First-principles data

[r²SCAN + T-matrix and Boltzmann transport] ZnO, nickel in an interstitial position, charge state +2, 2 unpaired electrons, free-carrier scattering neglected, defect concentration 1 × 10²⁰ cm⁻³ (remark: this method missed its lab check on dopants that give free carriers; the defect's scattering is probably a little low; leaves out scattering by the defect's spin or reorientation; the longest shear waves are probably too slow): mean phonon-defect scattering rate from the force-constant change alone (0.5 THz) = 0.045 ns⁻¹, mean phonon-defect scattering rate from the force-constant change alone (1 THz) = 0.68 ns⁻¹